DFT results

Compound  Symmetry  System  Functional  Remark  Result
TiNbCo₄Al₂  P-4m2  neutral Nb monovacancy, vs. pure elements, 32 atoms/cell  r²SCAN+rVV10  doubtful  defect formation energy 1.4 eV
Ti2Ag  I4/mmm  (100) surface, 7.3 Å film  DFT-PBEsol  -  work function 3.6 eV
CaGe₂O₅  Pbam  substitutional Sn impurity at the Ca site, sublattice concentration 1/4  DFT-r2SCAN  -  substitution energy 6.0 eV
Fe₃Pd₅  P4/mmm  substitutional Cu impurity at the Fe site (site 1 of 2), x_Cu = 8.33%  DFT-PBEsol  -  density of states within about 0.4 eV of the Fermi level 0.786 states/eV per atom; spin polarisation near the Fermi level -48.06 %; net spin moment of the cell 39.09 μB; largest spin moment on one atom 3.148 μB